Calculated properties

According to DFT (r2SCAN), the MoW11O36 (001) surface (#47) (outermost layer half a layer of O, subsurface MoO, from the bulk band edges) has an ionization energy of 8.13 eV.

According to DFT (r2SCAN), a random solid solution of MoC0.733P0.267 (#187) has an average volume per atom of 11.4 Å^3/atom.